Simulation summary

Formula, Space group, observed, Method, Result
NaYZn2Te4, P-3m1, -, r2SCAN+rVV10, magnetic moment per atom 0.00 Bohr magnetons per atom
KBiTi2O6, R3, "K0.5Bi0.5TiO3 (alloy, P4mm): optical gap = 3.01 eV (ceramic, direct, (αhν)^2 plot, UV-visible Tauc plot)", HSE06 hybrid DFT, calculated VBM–CBM gap 4.11 eV